Simulation summary

SrV4O9 (space group P4/n, tetragonal)
functional: HSE06
computed VBM–CBM gap: 3.97 eV

Cu2O (space group Pn-3m)
functional: r2SCAN
computed VBM–CBM gap: 0.79 eV
experiment: band gap = 2.17 eV (0 K, direct)